Computed values

diamond-cubic Ge, substitutional Bi complexed with an interstitial F atom, C_3v configuration in the 0 charge state, lattice constants fixed at measured values / GGA-PBEsol (remark: the cell may be too small; may depend on the cell's size and k-points) / F–Ge bond length at the defect: 1.979 angstrom